cesium magnesium fluoride Cs₃MgF₅ (I4/mcm) by r²SCAN => electron mass (in the ab plane) 0.51 m_e, electron mass (along c) 0.45 m_e
rubidium lutetium selenide RbLuSe₂ (P6₃/mmc) by r²SCAN+rVV10 => distance to the next valence band 0.00 eV
intermetallic Cs₂ZnSn (Cmcm) by HSE06 => theoretical band gap 1.06 eV
cerium magnesium nitride CeMgN₂ (Pnma) by r²SCAN => nearest neighbours (Mg–N) 2.14 Å, nearest neighbours (Ce–N) 2.36 Å
potassium lithium manganese phosphide K₂LiMnP₂ (Ibam) by r²SCAN => mean Bader charge (K) 0.74 e, mean Bader charge (Li) 0.86 e, mean Bader charge (Mn) 0.90 e, mean Bader charge (P) -1.63 e
calcium hafnium zirconium arsenide Ca₃HfZr₂As₆ (C2/m) by r²SCAN => energy of formation -1.39 eV per atom
cobalt tin selenide CoSnSe₃ (P2₁/m) by r²SCAN+rVV10 => colour CIELAB (L*) 75, colour CIELAB (a*) -1, colour CIELAB (b*) 6, colour CIELAB (C*) 6
intermetallic Sc₂Cu₃Ag (P4mm) by r²SCAN => energy of formation -0.24 eV per atom
samarium cobalt germanide Sm₂Co₃Ge₅ (Ibam) by r²SCAN => states at the Fermi level 0.49 per eV per atom
C₁₄H₁₀F₂O₄S₂ (P1̄) by r²SCAN+rVV10 shifted to the HSE06 gap => refractive index at 589 nm (at 33° from a) 1.61, refractive index at 589 nm (at 34° from b) 1.91, refractive index at 589 nm (at 19° from c) 2.10
ZnMnCr2O6 (R3) by r²SCAN+U => shear modulus 103 GPa, Young's modulus 266 GPa, Poisson ratio 0.30, density 5.45 g/cm³, hydrostatic bulk modulus 218 GPa, universal anisotropy index 0.04
Ca₄DyO₁₀B₃ (Cm) by HSE06 (remark: 4f levels left out) => theoretical least direct gap 6.23 eV
intermetallic V₂CrAl (P4/mmm) by r²SCAN => mean Bader basin volume (V) 12.8 Å³, mean Bader basin volume (Cr) 14.4 Å³, mean Bader basin volume (Al) 15.2 Å³
cesium lithium mercury fluoride CsLiHgF₄ (P2₁/m) by r²SCAN => energy of formation -2.42 eV per atom
calcium indium antimonide Ca₄InSb (P4/mmm) by r²SCAN => shear modulus 20.8 GPa, Young's modulus 50.9 GPa, Poisson ratio 0.23, density 3.07 g/cm³, hydrostatic bulk modulus 31.0 GPa, universal anisotropy index 0.14
C₁₀H₁₈Cl₂O₂ (P2₁) by r²SCAN+rVV10 => hole mass (along b) 4.6 m_e, hole mass (at 2° from a) 8.1 m_e
SrAg2Al (P63/mmc) by r²SCAN => wavelength (dip in reflectance) 620 nm, reflectance (dip in reflectance) 58 %
intermetallic Ho₅Au₂Bi (I4/mcm) by r²SCAN => states at the Fermi level 0.78 per eV per atom
potassium mercury tin sulfide K₂HgSnS₄ (C2) by r²SCAN+rVV10 => electrons per atom (filled shells, Sn 5p) 2.0, electrons per atom (filled shells, S 3p) 4.9, band centre from the valence band top (filled shells, S 3p) -1.80 eV
Pd2SnGe (P21/m) by r²SCAN => width of hyperbolic range 0.00 eV, mean interband ε2 from 800 to 2500 nm 32
Sn3Sb2Se6 (P-3) by r²SCAN+rVV10 (remark: metallic, and in good metals electrons carry most of the heat) => bulk over shear modulus 2.76, longitudinal sound speed 2.98 km/s, transverse sound speed 1.47 km/s, mean sound speed 1.66 km/s, Debye temperature 160 K, minimum lattice thermal conductivity 0.35 W/(m K)
Sr2NiFeO6 (Fm-3m) by r²SCAN+U => reflectance (450 nm) 29 %, reflectance (550 nm) 24 %, reflectance (633 nm) 21 %, reflectance (650 nm) 21 %
intermetallic Mg₅HfRh₆ (Cmmm) by r²SCAN => absorption of a small sphere in water (400 to 700 nm) 21 μm²/μm³, absorption of a small sphere in water (700 to 1350 nm) 6.8 μm²/μm³
intermetallic Nb₅VMo₆ (Immm) by r²SCAN => states at the Fermi level 0.57 per eV per atom